Computed values

When the first transition state for In–Sb bond cleavage in In(OH)2(H2O)-SbH2 (InSb cluster model) by H3PO4 in water (3 further explicit waters, etchant at 1 mol/L, a path on which the metal first binds the new group; at this point: In-O forms) is calculated with B3LYP-D4/C-PCM, the In-Sb distance (bond to the leaving group) is 2.789 Å, the magnitude of the imaginary frequency is 83 cm-1, the In-O distance (forming bond) is 2.798 Å and the angle between the forming bond and the bond to the leaving group is 170 degrees.